Q: What does SevenNet-l3i5 (machine-learned potential) give for the (11-20) surface of LuLaO2 in R-3m (8.4 Å film)?
A: The specific surface energy is 1.0 J m-2.

Task: estimate the TASK result for the Ca2SnTe3 (11-20) surface in #164 (11.1 Å thick).
Answer: computed min. direct gap 1.663 eV

Q: What does PBEsol give for a S_As center in CuGa3As2Te2 in #115 (substituted fraction x = 1/8) (remark: doubtful)?
A: The substitution energy E_sub is 0.1 eV.

Task: estimate the PBEsol result for the alpha-vanadia (100) surface (7.1 Å thick).
Answer: CBM depth below vacuum 5.6 eV
In the lab, V2O5 (Pmmn) shows an electron affinity of 6.46 eV.

Q: What does HSE06 give for Rb2NaIrCl6 in #164?
A: The unit-cell parameter a is 7.151 Å, the unit-cell edge length c is 6.745 Å, the theoretical density is 3.329 g/cm^3, the average distance from each atom to its closest neighbor is 2.603 Å and the shortest interatomic distance is 2.360 Å.

Q: What does r2SCAN give for the (100) surface of HfCo4As2 in P42/mnm (3.5 Å film)?
A: The electronic density of states near the Fermi level (within about 0.2 eV) is 0.675 states/eV per atom, the spin polarisation in the vicinity of the Fermi level is -51.85 % and the maximum local spin moment is 1.962 Bohr magnetons.

Task: estimate the HSE06 result for the ordered In0.8Ga0.2P0.8Sb0.2 (010) surface in #44 (6.3 Å thick).
Answer: CBM depth below vacuum 4.6 eV

Task: estimate the HSE06 result for a nanosheet of VPt3S2Se6.
Answer: CBM depth below vacuum 4.8 eV

Task: estimate the vdW-DF2 result for a Cu_Pd center (next to 2 Mo and 10 Pd) in MoPd7 in #69 (substituted fraction x = 1/28) (remark: doubtful: it includes the strain energy of another functional's geometry).
Answer: substitution energy E_sub 0.1 eV

Q: What does PBEsol give for a Hf_Ti[0] center in Hf2TiN2O3 in #38 (48-atom supercell, referenced to the pure elements) (remark: doubtful: two programs disagree under PBEsol)?
A: The E_form is -1.0 eV.

Q: What does rVV10 give for an I_Se center in ordered GeS1.5Se0.5 in #8 (16.7% I-doped) (remark: doubtful: the moment doesn't fit the electron count, so bands are partly filled on this k-mesh)?
A: The net μ_spin per cell is 0.761 Bohr magnetons and the maximum local spin moment is 0.092 Bohr magnetons.

Task: estimate the LAK result for a neutral Ga vacancy in InGaAl2P4 in R3m (32-atom cell, from the pure elements) (remark: doubtful: it includes the strain energy of another functional's geometry).
Answer: E_form 4.9 eV

Task: estimate the HISS result for the HfZr2Ru3 (10-10) surface in #164 (11.8 Å thick) (remark: doubtful: it includes the strain energy of another functional's geometry).
Answer: specific surface energy 2.9 J m-2

Q: What does HSE06 give for a neutral Zr-on-Te antisite in a sheet of ZrTeS4 (36-atom cell)?
A: The CBM depth below vacuum is 4.6 eV.

Q: What does HSE06 give for ordered Hg0.25Zn0.75S0.5Se0.5 in #156?
A: The computed widest band gap in the vicinity of the Fermi level is 1.077 eV and the computed ε(lowest unoccupied) − ε(highest occupied) is 1.077 eV.

Q: What does r2SCAN give for the Ti6GaC (11-20) surface in #148 (7.7 Å thick)?
A: The specific surface energy is 2.2 J m-2.